Q: What does HSE06 give for rhombohedral AgPd₂Sn₄ in R3̄m?
A: The theoretical band gap E_g is 0.00 eV.

Task: estimate the PBEsol+DMFT result for orthorhombic LaIrPd in Imma (+1.5% (001) biaxial strain).
Answer: theoretical band gap E_g 0.00 eV

Task: estimate the MS-B86bl result for monoclinic Ti₃Nb₂C₄ in C2/m.
Answer: theoretical band gap E_g 0.00 eV

Q: What does HSE06 give for Sc2TaNbO8 in Pnc2 (+2.4% biaxial strain in the (001) plane, other dimensions held)?
A: The theoretical band gap E_g is 4.36 eV.

Q: What does HSE06 give for rhombohedral Y₄SeO₂ in R3̄m?
A: The theoretical band gap E_g is 0.00 eV.

Q: What does r2SCAN give for orthorhombic MnRh₂WO₈ in Cmmm (-2.4% (100) biaxial strain)?
A: The theoretical band gap E_g is 0.00 eV.

Q: What does HSE06 give for Pb7SSe5Te in R3m?
A: The theoretical band gap E_g is 0.83 eV.

Task: estimate the vdW-DF3-opt2 result for cubic lithium orthoantimonate in P4̄3n.
Answer: theoretical band gap E_g 2.47 eV